r2SCAN+rVV10 run on orthorhombic SiSe (Cmc2_1) finished: G = 21 GPa, elastic modulus = 51 GPa